DFT results

Formula & Symmetry & Case & Functional & Remark & Result \\
\hline
ScZrN₂ (scandium zirconium nitride) & P4/mmm, no. 123 & -0.5% uniaxial strain along [110] & DFT (r2SCAN) & - & density of states within about 0.2 eV of the Fermi energy 0.214 states/eV per atom; ⟨vF⟩ 8.959 10⁵ m/s; elastic strain energy 0.434 meV/atom; uniaxial tensile stress (negative in compression) -2.395 GPa \\
C₂Si₂TiW₃ & P3m1, no. 156 & - & DFT (PBEsol) & - & density of states within about 0.2 eV of the Fermi energy 0.456 states/eV per atom; arithmetic mean of the Voigt and Reuss shear moduli 109.6 GPa; VRH Young's modulus 285.1 GPa; elastic stiffness c11 334.9 GPa; elastic stiffness c12 151.9 GPa; elastic stiffness c13 209.5 GPa \\
HfCuGe (hafnium copper germanide) & P4/nmm, no. 129 & - & DFT (r2SCAN) & - & density of states within about 0.2 eV of the Fermi energy 0.311 states/eV per atom; ħω_p (directional average) 4.997 eV; free-carrier plasma energy in the ab plane 5.029 eV; ωp ∥ c 4.931 eV; ρ0λ averaged over transport directions 13.95 10⁻¹⁶ Ω m²; ρ0λ within the basal plane 14.15 10⁻¹⁶ Ω m² \\
Ag₂AsCuTe₄ & I-4, no. 82 & +2% biaxial strain in the (110) plane & DFT (PBEsol) & - & density of states within about 0.2 eV of the Fermi energy 0.387 states/eV per atom; elastic strain energy 5.068 meV/atom; mean in-plane stress σ∥ (positive = tensile) 1.382 GPa \\
AsBi₂GaIn₂ & I-4m2, no. 119 & - & DFT (r2SCAN) & - & density of states within about 0.2 eV of the Fermi energy 0.040 states/eV per atom \\
VRu₂ intermetallic & Immm, no. 71 & +1.6% biaxial strain in the (100) plane & WC & - & density of states within about 0.2 eV of the Fermi energy 1.427 states/eV per atom; ⟨vF⟩ 3.168 10⁵ m/s \\
TiS & P63/mmc & -2.4% uniaxial strain along [1-100] & WC & - & density of states within about 0.2 eV of the Fermi energy 0.572 states/eV per atom; ⟨vF⟩ 2.698 10⁵ m/s \\
Mg₃Zr₂ intermetallic & R-3m, no. 166 & +3% biaxial strain in the (0001) plane & DFT (r2SCAN) & - & density of states within about 0.2 eV of the Fermi energy 0.561 states/eV per atom; elastic strain energy 16.53 meV/atom; mean in-plane stress σ∥ (positive = tensile) 3.726 GPa \\
Rb2SrIn & P4/mmm & on the lattice of Ba2SrIn & DFT (r2SCAN) & doubtful & density of states within about 0.2 eV of the Fermi energy 1.036 states/eV per atom; ⟨vF⟩ 2.633 10⁵ m/s \\
PtAl & Pm-3m & on the lattice of PtCu & r2SCAN+SOC & - & density of states within about 0.2 eV of the Fermi energy 0.309 states/eV per atom \\
TiZrZn₂ intermetallic & Fm-3m, no. 225 & on the lattice of HfZrZn2 & DFT (r2SCAN) & - & density of states within about 0.2 eV of the Fermi energy 0.383 states/eV per atom; ħω_p (directional average) 1.874 eV; ρ0λ averaged over transport directions 47.26 10⁻¹⁶ Ω m² \\
MoRuSi (molybdenum ruthenium silicide) & I4mm, no. 107 & - & HISS & - & density of states within about 0.2 eV of the Fermi energy 0.370 states/eV per atom; ⟨vF⟩ 4.898 10⁵ m/s \\